Calculated properties

r2SCAN+rVV10 run on PbLaS (110) in Pmmn finished: E_vac − EF = 3.19 eV
r²SCAN run on NaCaPt6Au2B2 (10-11) in P6/mmm finished: E_vac − EF = 4.59 eV
PBEsol run on Sm4Re3Al5 (110) in C2221 finished: E_vac − EF = 3.32 eV
r²SCAN run on ZrTaCo4 (210) in F-43m finished: E_vac − EF = 3.98 eV
r²SCAN run on Y2Pd in I4/mmm, (103) surface finished: E_vac − EF = 3.36 eV
r²SCAN run on Rb4Nb9O16 (100) in Fmm2 finished: E_vac − EF = 1.31 eV
r²SCAN run on V4Mo3Tc in Pmmm, (102) surface finished: E_vac − EF = 4.20 eV
r²SCAN run on Mn3FeCo4 in P4/mmm, (111) surface finished: E_vac − EF = 4.36 eV